Computed values

Ga4NP2Sb (Pmm2); hybrid DFT (HSE06); average DOS within approximately ±0.4 eV of the Fermi level 0.068 states/eV per atom
cubic Mo1 V1 (#221); DFT (LDA); average DOS within approximately ±0.4 eV of the Fermi level 0.871 states/eV per atom
tetragonal Ba3 Mg4 Sr1 (#123); SCAN+rVV10; average DOS within approximately ±0.4 eV of the Fermi level 0.939 states/eV per atom
orthorhombic In3 Se2 (#43), point defect Se_i⁰, supercell size: 30 atoms; hybrid DFT (HSE06); average DOS within approximately ±0.4 eV of the Fermi level 0.210 states/eV per atom
orthorhombic Cu3 In2 Pd3 (#47), point defect Ag_Pd (site 2 of 3), 1-in-12 replacement; GAM; average DOS within approximately ±0.4 eV of the Fermi level 0.339 states/eV per atom
HfWCr4 (F-43m); DFT (r2SCAN); average DOS within approximately ±0.4 eV of the Fermi level 0.972 states/eV per atom
monoclinic C1 Fe2 La2 Si2 (#12); DFT (LDA); average DOS within approximately ±0.4 eV of the Fermi level 0.538 states/eV per atom
tetragonal Al2 Ru3 Ta1 Ti4 (#99); DFT (r2SCAN); average DOS within approximately ±0.4 eV of the Fermi level 0.849 states/eV per atom
6R-TaS2 (R3m), Cr substituting for Ta (site 1 of 2), 1 in 8; DFT-PBEsol; average DOS within approximately ±0.4 eV of the Fermi level 0.462 states/eV per atom; spin polarization P close to the Fermi level -3.79 %; net spin magnetization integrated over the cell 2.77 μ_B; highest spin moment of any atom 2.857 μ_B
tetragonal Ag1 Al8 Pd6 Pt1 Sr4 (#121); optPBE-vdW; average DOS within approximately ±0.4 eV of the Fermi level 0.508 states/eV per atom
tetragonal Ge1 Sc1 Se1 (#129), point defect V_Ge⁰, supercell size: 24 atoms; hybrid DFT (HSE06) (remark: doubtful); average DOS within approximately ±0.4 eV of the Fermi level 0.280 states/eV per atom
Nb2GaC MAX phase, point defect Au_Nb, 1-in-16 replacement; DFT-PBEsol; average DOS within approximately ±0.4 eV of the Fermi level 0.411 states/eV per atom
hexagonal Cu3 Si2 Sr1 (#194); r2SCAN+D3(BJ); average DOS within approximately ±0.4 eV of the Fermi level 0.343 states/eV per atom
hexagonal Pt1 Ti1 Y1 (#189); rVV10+SOC; average DOS within approximately ±0.4 eV of the Fermi level 1.137 states/eV per atom
Ba4Cu3O6Se (Im-3m), neutral O interstitial, 28-atom cell; vdW-DF3-opt2; average DOS within approximately ±0.4 eV of the Fermi level 0.159 states/eV per atom
tetragonal Ag1 La2 Ni4 P3 (#115); DFT (r2SCAN); average DOS within approximately ±0.4 eV of the Fermi level 0.529 states/eV per atom
tetragonal As2 Ba1 Cu6 (#123), point defect P_As, 1-in-8 replacement; DFT-PBEsol; average DOS within approximately ±0.4 eV of the Fermi level 0.300 states/eV per atom
orthorhombic Al8 Ir2 Ti1 (#71), point defect Ag_Ir, 1-in-6 replacement; DFT (r2SCAN); average DOS within approximately ±0.4 eV of the Fermi level 0.241 states/eV per atom
monoclinic Nb1 Ta2 W4 (#8), point defect Hf_Ta (8-fold site), 1-in-8 replacement; MS-B86bl; average DOS within approximately ±0.4 eV of the Fermi level 0.700 states/eV per atom
tetragonal P2 Rh5 Sn1 Y1 (#123), point defect Rh_Sn⁰, supercell size: 36 atoms; DFT (r2SCAN); average DOS within approximately ±0.4 eV of the Fermi level 0.603 states/eV per atom
orthorhombic Mo13 Nb3 (#38), point defect C_i⁰, supercell size: 32 atoms; hybrid DFT (HSE06); average DOS within approximately ±0.4 eV of the Fermi level 0.435 states/eV per atom
orthorhombic Ca1 In2 La1 Ni4 (#25), point defect La_In⁰ (site 1 of 2), supercell size: 32 atoms; hybrid DFT (HSE06); average DOS within approximately ±0.4 eV of the Fermi level 0.498 states/eV per atom
hexagonal As3 Sn3 Y10 (#189), point defect H_i⁰, supercell size: 32 atoms; DFT-PBEsol; average DOS within approximately ±0.4 eV of the Fermi level 0.701 states/eV per atom
cubic Ag1 Au4 In4 Ni7 (#215); DFT-PBEsol; average DOS within approximately ±0.4 eV of the Fermi level 0.600 states/eV per atom
orthorhombic Sb1 Sc5 Si2 (#69), point defect V_Sb⁰, supercell size: 32 atoms; DFT-PBEsol; average DOS within approximately ±0.4 eV of the Fermi level 1.270 states/eV per atom
W2B (I4/mcm), Bi substituting for W, 1 in 16; hybrid DFT (HSE06); average DOS within approximately ±0.4 eV of the Fermi level 0.396 states/eV per atom
orthorhombic Hf4 Ti1 Zr3 (#31), point defect Na_Zr (site 1 of 2), 1-in-12 replacement; DFT (r2SCAN); average DOS within approximately ±0.4 eV of the Fermi level 0.938 states/eV per atom
monoclinic C5 Ge1 Si5 Sn1 (#6), point defect P_Sn, 1-in-4 replacement; HISS; average DOS within approximately ±0.4 eV of the Fermi level 0.067 states/eV per atom
V12AuSi3 (Pmmm), Mn substituting for V (site 4 of 5), 1 in 24; DFT-PBEsol; average DOS within approximately ±0.4 eV of the Fermi level 1.146 states/eV per atom
rhombohedral Au5 Sn1 (#155); DFT (LDA); average DOS within approximately ±0.4 eV of the Fermi level 0.287 states/eV per atom
cubic Se2 Zn1 (#225); revTPSS; average DOS within approximately ±0.4 eV of the Fermi level 0.596 states/eV per atom
hexagonal Hf4 N3 Zn1 (#194), point defect Cd_Zn, 1-in-6 replacement; DFT (r2SCAN); average DOS within approximately ±0.4 eV of the Fermi level 0.318 states/eV per atom